DFT results

crystal; space group; method; result
In3GaSb4; P-43m; r2SCAN+rVV10; "r2SCAN phonon thermal conductivity in the a direction at room temperature from Boltzmann transport theory 11.83 W/m·K; r2SCAN lattice thermal conductivity κ_L in the b direction at room temperature from the phonon Boltzmann equation 11.83 W/m·K; c-axis phonon thermal conductivity κ_ph at room temperature (Boltzmann transport equation, r²SCAN meta-GGA) 11.83 W/m·K; phonon MFP at 50% of cumulative κ_L at room temperature from the Boltzmann transport equation with r2SCAN 187.9 nm; r2SCAN-BTE orientationally averaged lattice thermal conductivity at room temperature in the isotopically pure limit 11.89 W/m·K; 4-phonon to total scattering rate ratio for heat-carrying modes (phonon BTE, r2SCAN, 300 K) 19.7 %"
(312) Fe13Ge2 surface; C2/m; r²SCAN; vacuum work function 4.68 eV